{"formula": "Sn3Ge3N8", "sg": "R3", "xc": "PET-OMAD-S (machine-learned potential)", "remark": "without LO-TO splitting", "highest zone-center phonon frequency [cm⁻¹]": 789}